Calculated properties

LDA gives the (11-20) surface plane of AlCu intermetallic [P-6m2, No. 187] (13.8 Å thick) (remark: doubtful: it includes the strain energy of another functional's geometry) a surface energy of 1.2 J m⁻².
LDA predicts that the (110) surface plane of tetrataenite (NiFe) (3.5 Å thick) (remark: doubtful: it includes the strain energy of another functional's geometry) has a surface energy of 3.2 J m⁻².